Y2In (Pnma), (210) surface by r²SCAN → vacuum work function 3.61 eV
Hf6ON (R-3), (0001) surface by r²SCAN → vacuum work function 4.28 eV
MgZr4N5 (I4/m), (001) surface by LDA → vacuum work function 2.51 eV
CaPt4Ga2 (I4/mmm), (312) surface by r²SCAN → vacuum work function 4.01 eV
TaNb2Be9 (R-3m), (11-26) surface by r²SCAN → vacuum work function 4.35 eV
Tb2Ni2Al (Immm), (112) surface, no spin by r²SCAN → vacuum work function 3.51 eV
Ca2Zn5Si (Cmcm), (130) surface by r²SCAN → vacuum work function 3.50 eV
Ta2Mo3 (I4/mmm), (110) surface by r²SCAN+rVV10 → vacuum work function 4.71 eV
C14 Laves phase Mo2Ni3Si, (11-20) surface by r²SCAN → vacuum work function 4.58 eV
La3Pt4Al7 (C2/m), (001) surface by r²SCAN+rVV10 → vacuum work function 3.84 eV
SrMo3Te3 (P63/m), (21-30) surface by r²SCAN+rVV10 → vacuum work function 3.48 eV
Pd5InAs (P4/mmm), (001) surface by r²SCAN → vacuum work function 5.17 eV